Simulation summary

Within r2SCAN+SOC, RuInPb (Imma) (remark: doubtful: the cell and its end members may not have kept one structure) is found to have an energy of mixing from RuIn2 and RuPb2 in the P4/mmm structure of 26.86 meV/atom.